{"compound": "Si(100)-(2×1), with one H on each dimer atom", "system": "reaction [C4H9O3P]H* + MoO2Cl2 → [C4H9O3P]MoO2Cl* + HCl at a full inhibitor layer of butylphosphonic acid (bound by BuPO3H2 + H* → PC4H10O3* + H2; 5.1 per nm²), 1.18 nm² cell", "method": "optB88-vdW//r²SCAN+rVV10", "remark": "not checked against measurements; a chelated product may be lower", "overall energy change of reaction from isolated reactants to isolated products [eV]": 1.52}